[GGA-PBE] Fe₃CoB₄ in #6, (001) plane strained biaxially by -2.25%: net magnetic moment μ = 0.45 Bohr magnetons per atom